At the r2SCAN+rVV10 level, a surface N atom (bonded to 2 Si, and to Ta of the adsorbate; level with the adsorbate-free surface's top heavy atom) beside intact adsorbed Ta(NMe2)5 on bare β-Si3N4(0001) (coverage 0.67 per nm²) (remark: the surface is metastable, as it has a lower form; at best metastable, as a reacted form is lower) shows a smallest bonded N–Si distance of 1.73 Å, a longest N–Si bond length of 1.81 Å and a d(N–Ta_ads) of 2.19 Å.